Calculated properties

## tetragonal MgY₂Ag [P4/mmm, tetragonal]
LDA results
density of states within about 0.2 eV of the Fermi level: 0.935 states/eV per atom
mean Fermi velocity: 2.680 10⁵ m/s

## cubic HfAuCu₄ [F4̄3m, cubic], +1% biaxial strain parallel to (001)
PBEsol results
density of states within about 0.2 eV of the Fermi level: 0.527 states/eV per atom
energy relative to the unstrained cell: 2.341 meV/atom
mean in-plane stress, positive in tension: 2.721 GPa

## rhombohedral InZn₂ [R3̄m, rhombohedral]
PBEsol results
density of states within about 0.2 eV of the Fermi level: 0.362 states/eV per atom
mean Fermi velocity: 11.60 10⁵ m/s
Drude plasma energy (mean over directions): 8.336 eV
Drude plasma energy (in the basal plane): 8.704 eV
Drude plasma energy (along c): 7.546 eV
resistivity times mean free path, ρλ (mean over directions): 9.068 10⁻¹⁶ Ω m²

## cubic MoNb₆In [Pm3̄, cubic]
LDA results
remark: doubtful
density of states within about 0.2 eV of the Fermi level: 0.766 states/eV per atom

## hexagonal YPd₂Al [P6₃/mmc, hexagonal], under 6 GPa
r2SCAN results
density of states within about 0.2 eV of the Fermi level: 0.529 states/eV per atom

## orthorhombic SnSi₄C [Imm2, orthorhombic]
WC results
density of states within about 0.2 eV of the Fermi level: 0.179 states/eV per atom

## tetragonal Y₄Pt₃Pd [P4/mmm, tetragonal]
PBEsol results
density of states within about 0.2 eV of the Fermi level: 0.577 states/eV per atom
shear modulus (Hill average): 39.12 GPa
Young's modulus (Hill average): 105.6 GPa
elastic constant C11: 171.4 GPa
elastic constant C12: 88.59 GPa
elastic constant C13: 91.32 GPa

## tetragonal MgLaSn [I4/mmm, tetragonal]
HSE06 results
density of states within about 0.2 eV of the Fermi level: 0.411 states/eV per atom

## trigonal Nb₂CuCS₂ [P3m1, trigonal], under 2.5 GPa
r2SCAN results
density of states within about 0.2 eV of the Fermi level: 0.246 states/eV per atom

## orthorhombic Ca₂PtZn [Amm2, orthorhombic]
r2SCAN+SOC results
density of states within about 0.2 eV of the Fermi level: 0.532 states/eV per atom
mean Fermi velocity: 4.592 10⁵ m/s

## tetragonal PrAgO [P4/nmm, tetragonal]
r2SCAN results
density of states within about 0.2 eV of the Fermi level: 1.071 states/eV per atom
spin polarisation near the Fermi level: 83.77 %
largest spin moment on one atom: 1.932 μB

## rhombohedral Ta₂NiAl₃ [R3̄m, rhombohedral]
PBEsol results
density of states within about 0.2 eV of the Fermi level: 0.527 states/eV per atom
shear modulus (Hill average): 127.1 GPa
Young's modulus (Hill average): 308.9 GPa
elastic constant C11: 340.1 GPa
elastic constant C12: 83.14 GPa
elastic constant C13: 102.8 GPa

## cubic WGe [P2₁3, cubic], -4.5% uniaxial deformation along [111]
LDA+SOC results
density of states within about 0.2 eV of the Fermi level: 0.608 states/eV per atom

## Cu2STe [P-4m2], +2.4% biaxial strain in the (100) plane
r2SCAN results
density of states within about 0.2 eV of the Fermi level: 0.646 states/eV per atom
mean Fermi velocity: 4.553 10⁵ m/s
Drude plasma energy (mean over directions): 4.646 eV
resistivity times mean free path, ρλ (mean over directions): 12.71 10⁻¹⁶ Ω m²
energy relative to the unstrained cell: 7.025 meV/atom
mean in-plane stress, positive in tension: 2.026 GPa

## tetragonal Ta₂Si [I4/mcm, tetragonal], -1.2% uniaxial deformation along [100]
LDA (VWN) results
density of states within about 0.2 eV of the Fermi level: 0.570 states/eV per atom

## tetragonal Zr₄TiGa [P4/mmm, tetragonal]
r2SCAN results
density of states within about 0.2 eV of the Fermi level: 1.087 states/eV per atom

## orthorhombic Sr₂PdGe [Amm2, orthorhombic], at the lattice parameters of Ba₂PdGe
r2SCAN+SOC results
density of states within about 0.2 eV of the Fermi level: 0.536 states/eV per atom
mean Fermi velocity: 3.780 10⁵ m/s

## WPd3 [I4/mmm]
WC+SOC results
density of states within about 0.2 eV of the Fermi level: 0.664 states/eV per atom
mean Fermi velocity: 3.694 10⁵ m/s

## RuB2-type OsB₂, under 1.5 GPa
PBEsol results
density of states within about 0.2 eV of the Fermi level: 0.205 states/eV per atom
Drude plasma energy (mean over directions): 4.581 eV
resistivity times mean free path, ρλ (mean over directions): 15.12 10⁻¹⁶ Ω m²

## monoclinic ZnInGe₃ [Cm, monoclinic]
OFR2 results
remark: doubtful
density of states within about 0.2 eV of the Fermi level: 0.269 states/eV per atom

## NbSn2 [I4/mmm]
LDA results
density of states within about 0.2 eV of the Fermi level: 0.398 states/eV per atom
mean Fermi velocity: 5.733 10⁵ m/s

## monoclinic VPtGe [P2₁/m, monoclinic], +1.5% biaxial strain parallel to (100)
PBEsol results
density of states within about 0.2 eV of the Fermi level: 0.545 states/eV per atom
energy relative to the unstrained cell: 5.372 meV/atom
mean in-plane stress, positive in tension: 3.822 GPa

## orthorhombic ScNi₄Ga [Cmmm, orthorhombic]
LDA results
density of states within about 0.2 eV of the Fermi level: 0.578 states/eV per atom

## In3Ga [Pm-3m]
r2SCAN+D3(BJ)-ATM results
remark: doubtful: the k-mesh, or the interpolation on it, may be too coarse
density of states within about 0.2 eV of the Fermi level: 0.509 states/eV per atom
mean Fermi velocity: 11.74 10⁵ m/s